Computed values

According to r²SCAN+U, monoclinic Na2CoGeO4 in #7 has an on-site magnetic moment m_Co of 2.50 μ_B. Experiment gives Na2CoGeO4 (phase not stated) an ordered moment of 3 μB (for Co, 1.2 K). According to r2SCAN meta-GGA, monoclinic PuSeS in #14 has an on-site magnetic moment m_Pu of 4.82 μ_B, an on-site magnetic moment m_Se of -0.06 μ_B and an on-site magnetic moment m_S of -0.09 μ_B. According to r2SCAN meta-GGA, monoclinic AgNiTiS3 (silver nickel titanium sulfide) in #11 has an on-site magnetic moment m_Ni of 0.63 μ_B and an on-site magnetic moment m_Ti of -0.07 μ_B. At the r2SCAN meta-GGA level, tetragonal intermetallic LaYAg2 in #123 shows an on-site magnetic moment m_La of 0.07 μ_B. According to r2SCAN meta-GGA, triclinic Na2AgHgF8 (sodium silver mercury fluoride) in #2 has an on-site magnetic moment m_Hg of 0.33 μ_B. According to r2SCAN meta-GGA, orthorhombic intermetallic LaYNi10 in #47 has an on-site magnetic moment m_La of -0.08 μ_B and an on-site magnetic moment m_Y of -0.07 μ_B. According to r²SCAN+U, rhombohedral La2CuFeO6 (lanthanum copper iron oxide) in #148 has an on-site magnetic moment m_Cu of -0.90 μ_B, an on-site magnetic moment m_Fe of 3.76 μ_B and an on-site magnetic moment m_O of -0.04 μ_B. At the r²SCAN+U+rVV10 level, rhombohedral Mn3InI8 (manganese indium iodide) in #166 shows an on-site magnetic moment m_Mn of 4.63 μ_B and an on-site magnetic moment m_In of -0.11 μ_B. At the r²SCAN+U level, cubic CaEuFeNbO6 in #216 shows an on-site magnetic moment m_Eu of 6.70 μ_B, an on-site magnetic moment m_Fe of -3.95 μ_B and an on-site magnetic moment m_O of -0.10 μ_B. According to r2SCAN meta-GGA, monoclinic intermetallic Rh2Pd3Pt2 in #12 has an on-site magnetic moment m_Rh of 1.23 μ_B and an on-site magnetic moment m_Pt of 0.52 μ_B. According to r²SCAN+U+rVV10, triclinic TlMnSn2Cl8 (thallium manganese tin chloride) in #2 has an on-site magnetic moment m_Mn of 3.77 μ_B. At the r2SCAN meta-GGA level, orthorhombic Ba2AlSi (barium aluminum silicide) in #38 shows an on-site magnetic moment m_Al of 0.09 μ_B. According to r2SCAN meta-GGA, ScNi4Pd in F-43m has an on-site magnetic moment m_Sc of -0.09 μ_B, an on-site magnetic moment m_Ni of 0.52 μ_B and an on-site magnetic moment m_Pd of 0.07 μ_B. According to r2SCAN meta-GGA, orthorhombic CrMnP2 (chromium manganese phosphide) in #31 has an on-site magnetic moment m_Cr of -2.06 μ_B and an on-site magnetic moment m_Mn of 3.20 μ_B. According to r²SCAN+U, tetragonal K2NaVOF5 in #107 has an on-site magnetic moment m_V of 0.74 μ_B and an on-site magnetic moment m_O of -0.10 μ_B. At the r2SCAN meta-GGA level, Ba13Ca2 in P-1 shows an on-site magnetic moment m_Ca of -0.03 μ_B. According to r²SCAN+U+rVV10, monoclinic K2Tl2CrCl6 (potassium thallium chromium chloride) in #12 has an on-site magnetic moment m_Cr of 3.48 μ_B. At the r2SCAN meta-GGA level, K2IrBr2F4 in C2/m shows an on-site magnetic moment m_Ir of 0.53 μ_B and an on-site magnetic moment m_F of 0.06 μ_B. At the r2SCAN meta-GGA level, hexagonal intermetallic La6ZnSn2 in #189 shows an on-site magnetic moment m_Zn of -0.06 μ_B and an on-site magnetic moment m_Sn of -0.05 μ_B. According to r2SCAN meta-GGA, orthorhombic RbNiU2S4 (rubidium nickel uranium sulfide) in #63 has an on-site magnetic moment m_Ni of -0.24 μ_B and an on-site magnetic moment m_U of 2.23 μ_B. According to r²SCAN+rVV10, monoclinic Au2RuCl6 (gold ruthenium chloride) in #15 has an on-site magnetic moment m_Ru of 1.09 μ_B. According to r²SCAN+U, orthorhombic K2MnO4 (potassium manganese oxide) in #62 has an on-site magnetic moment m_Mn of 0.81 μ_B. According to r²SCAN+rVV10, Y8SnBi5 in I-4 has an on-site magnetic moment m_Sn of -0.08 μ_B. According to r²SCAN+U, monoclinic Li5Ni4CoO10 (lithium nickel cobalt oxide) in #12 has an on-site magnetic moment m_Co of -0.07 μ_B.